First-principles data

compound & space group & case & theory & remark & result \\
\hline
Mo7RuN8 & P3m1 & neutral H interstitial, 32-atom cell & r2SCAN & - & density of states within about 0.4 eV of the Fermi energy 0.327 states/eV per atom \\
Zn$_{6}$SSe$_{2}$Te$_{3}$ & Pm & - & HSE06@PBE & - & calculated maximum bandgap in the neighbourhood of the Fermi energy 1.860 eV; calculated E$_{gap}$ (HOMO-LUMO) 1.860 eV \\
ordered Ga$_{0.875}$Al$_{0.125}$As & Fmm2 & Ti at the Ga position (site 1 of 3), 1 in 21 & r2SCAN & - & total spin magnetic moment of the cell 1 Bohr magnetons; largest local spin magnetic moment μ$_{spin}$ 0.827 Bohr magnetons \\
RuCoNi2 & R-3m & (11-20) surface, 7.6 Å film & PBEsol+SOC & - & specific surface energy 2.7 J/m^2 \\
GaGe2Bi & I-42d & (110) surface, 8.5 Å film & r2SCAN & - & mean nearest-neighbour (NN) spacing 2.536 Å; film thickness (nucleus to nucleus) 7.290 Å; shortest nearest-neighbor distance 2.432 Å \\
La6SbTe3S2 & C2/m & (010) surface, 19.6 Å film & r²SCAN+SOC & - & calculated E$_{g}$ 0.0 eV \\
Ba2IrRh3Ga10 & Cm & - & r²SCAN+SOC & doubtful: it includes the strain energy of another functional's geometry & energy of mixing ΔE$_{mix}$ (reference states: BaIr$_{2}$Ga$_{5}$ and BaRh$_{2}$Ga$_{5}$, both in space group Immm) -0.310 meV per atom \\
MgHg$_{2}$Te$_{3}$ & Imm2 & (010) facet, 13.8 Å film & PBEsol & - & ionization energy 5.3 eV \\
Ge$_{9}$C & R3m & (11$\bar{2}$0) facet, 5.8 Å film & LDA & - & calculated E$_{g}$ 0.0 eV \\
Al6BP7 & R3m & neutral P vacancy (site 4 of 7), 56-atom cell & r2SCAN & doubtful & total spin magnetic moment of the cell 1 Bohr magnetons \\
LaPt$_{4}$Pd & P$\bar{6}$m2 & Li at the Pd position, 1 in 6 & SG4 & doubtful: it includes the strain energy of another functional's geometry & energy of substitution -0.2 eV \\
IrCu2Al3 & P4/mmm & - & r²SCAN+SOC & - & density of states within about 0.4 eV of the Fermi energy 0.300 states/eV per atom \\
Nb$_{3}$Pd & Cmmm & (010) facet, 6.6 Å film & HSE12s & - & density of states within about 0.2 eV of the Fermi energy 0.779 states/eV per atom \\
Sr$_{3}$Hf$_{2}$O$_{7}$ & Ccce & S at the O position (site 2 of 3), 1 in 14 & LDA & doubtful: it includes the strain energy of another functional's geometry & energy of substitution 2.8 eV \\
MnBiSe2I & C2/m & Si substituting for Bi, 16.7% Si & r2SCAN & not the ground state; doubtful & calculated maximum bandgap in the neighbourhood of the Fermi energy 0.710 eV; calculated E$_{gap}$ (HOMO-LUMO) 0.710 eV \\
RuIr$_{2}$Co & I$\bar{4}$m2 & - & PBEsol & - & density of states within about 0.4 eV of the Fermi energy 1.239 states/eV per atom \\
Nb3N2 & R-3c & (10-11) surface, 4.3 Å film & HISS & - & work function 3.1 eV \\
Ir$_{2}$PdSn$_{4}$ & R$\bar{3}$m & (10$\bar{1}$1) facet, 7.2 Å film & r²SCAN+D3(BJ)-ATM & - & work function 4.4 eV \\
ZrSnS$_{2}$Se$_{2}$ & Cm & neutral antisite S on the Sn sublattice, 24-atom cell & LDA & - & calculated E$_{gap}$ (HOMO-LUMO) 0.000 eV \\
ZrTe$_{2}$ & P6$_{3}$mc & As at the Te position (site 2 of 2), 1 in 16 & TASK & doubtful: the average over energy may be far from the value at the Fermi level itself, and can even change the other way & density of states within about 0.4 eV of the Fermi energy 0.186 states/eV per atom \\
MgZrO3 & R-3 & (10-11) surface, 8.8 Å film & PBEsol & - & ionization energy 6.3 eV \\
ScGa5Al2N8 & Cm & neutral N vacancy (site 4 of 8), 32-atom cell & r2SCAN & - & mean outward relaxation of the nearest neighbours around the defect -0.022 Å; maximum change in position of a host atom 0.149 Å \\
NbMo$_{3}$S$_{2}$Se$_{6}$ & P3m1 & neutral S monovacancy (site 1 of 2), 36-atom cell, from the pure elements & PET-MAD-S 1.6 (machine-learned potential) & doubtful: it includes the strain energy of another functional's geometry & ΔE$_{f}$ 3.2 eV \\
BaZn$_{3}$P$_{3}$ & Pm$\bar{3}$n & neutral antisite P on the Zn sublattice, 28-atom cell, from the pure elements & PBEsol & - & ΔE$_{f}$ 0.5 eV \\
paramontroseite VO2 & Pnma & H substituting for O (site 1 of 2), 1 in 16 & HSE06 & - & density of states within about 0.4 eV of the Fermi energy 0.071 states/eV per atom; near-E$_{F}$ spin polarization 99.99 %; total spin magnetic moment of the cell 9 Bohr magnetons; largest local spin magnetic moment μ$_{spin}$ 1.171 Bohr magnetons \\
WPd$_{12}$ & Im$\bar{3}$ & neutral antisite W on the Pd sublattice, 26-atom cell, W-rich & MACE-MPA-0 (machine-learned potential) & - & ΔE$_{f}$ 0.0 eV \\
Sr$_{2}$Pd$_{2}$Bi$_{3}$ & C2/m & (100) facet, 10.6 Å film & WC & doubtful: it includes the strain energy of another functional's geometry & specific surface energy 0.6 J/m^2 \\
SrIn$_{5}$ & F$\bar{4}$3m & neutral antisite Sr on the In sublattice (6-fold site), 24-atom cell & r²SCAN+rVV10 & - & density of states within about 0.4 eV of the Fermi energy 0.460 states/eV per atom \\
wurtzite-derived Mg$_{2}$PN$_{3}$ & - & Au at the P position, 16.7% Au & PBEsol & - & total spin magnetic moment of the cell 1.99 Bohr magnetons; largest local spin magnetic moment μ$_{spin}$ 0.456 Bohr magnetons \\
Ru$_{3}$Co$_{2}$NiCu$_{2}$ & C222 & - & r2SCAN & - & density of states within about 0.4 eV of the Fermi energy 0.992 states/eV per atom; near-E$_{F}$ spin polarization -16.36 %; largest local spin magnetic moment μ$_{spin}$ 1.841 Bohr magnetons \\
ordered AlP$_{0.6}$Sb$_{0.4}$ & Imm2 & neutral antisite Al on the P sublattice (site 2 of 2), 50-atom cell & DD-r²SCANH & doubtful & total spin magnetic moment of the cell 2 Bohr magnetons \\
SrN & C2/m & (001) surface, 6.6 Å film & PBEsol & - & specific surface energy 0.5 J/m^2 \\